Computed values

According to r²SCAN, Ba3Cu (P4/mmm) has a volume magnetization μ_0M of 0.004 T and an electron spin polarisation at ε_F of 2 %.